According to r2SCAN meta-GGA, an In atom (bonded to 4 O; 3.44 Å from the defect) at an O vacancy holding one H (charge -1; as H on metal; the missing O was bonded to 3 In and 1 Zn; nearest metals Zn at 1.8 Å, In at 2.2 Å, In at 2.7 Å, In at 2.8 Å and In at 3.4 Å) in amorphous InGaZnO_x (In/Ga/Zn molar ratio 2/1/1) (remark: not checked against measurements; a learned potential made the glass; it may ionize in a larger cell; metals trap two of the electrons, and in HSE06 such forms are almost never as stable as charge +1; without the cell's charged background, about 0.2 eV higher per unit of positive charge; with the core hole its sign may differ) has an initial-state In 1s binding-energy shift (relative to its element's mean in the defect-free film) of 0.73 eV and an initial-state In 1s binding-energy shift (relative to the same atom without the defect) of 0.28 eV. According to r2SCAN meta-GGA, an In atom (bonded to 5 O; to 6 O without the defect; 2.63 Å from the defect) at interstitial H (charge +1; as a hydroxyl; nearest metals Ga at 2.6 Å, In at 2.6 Å, In at 2.6 Å, In at 3.0 Å and Zn at 3.2 Å) in amorphous InGaZnO_x (In/Ga/Zn molar ratio 3/1/1) (remark: not checked against measurements; a learned potential made the glass; without the cell's charged background, about 0.2 eV higher per unit of positive charge; with the core hole its sign may differ) has an initial-state In 1s binding-energy shift (relative to its element's mean in the defect-free film) of 0.18 eV and an initial-state In 1s binding-energy shift (relative to the same atom without the defect) of 0.17 eV.